We ran sX-LDA on a (10-10) film of Rb2NaRhBr6 (about 13 Å thick (on the ordered crystal's own axes)) and found that its IP is 6.60 eV. We ran HSE06@PBE on a sheet of epsilon-InSe [P-6m2] (3 layers) and found that its IP is 5.88 eV.